Simulation summary

Calculations on the reaction Mo(PhEt)2* → Mo(cyclo[C(CHCH3)CHCHCHCHCH])(PhEt)* + H* on Mo(110) precovered with 9.1 NH per nm² (1.75 nm² cell, PhEt: ethylbenzene) with r2SCAN+rVV10//rev-vdW-DF2 (remark: the same calculation in rev-vdW-DF2 missed its lab check on clean surfaces' barriers; the layer rearranges into a higher form than its reference, and a lower one may exist; any barrier to entering the layer is left out) yield an energy of the transition state relative to the gas-phase reactant of -0.73 eV. Calculations on the reaction Ru(PhEt)(chd)* → Ru(cyclo[C(CHCH3)CHCHCHCHCH])(chd)* + H* on Ru(0001) precovered with 10.1 H per nm² (1.59 nm² cell, PhEt: ethylbenzene, chd: 1,3-cyclohexadiene) with rev-vdW-DF2 (remark: this method missed its lab check on clean surfaces' barriers; the search may have missed a lower arrangement of the layer; any barrier to entering the layer is left out) yield an energy of the transition state relative to the gas-phase reactant of -1.25 eV.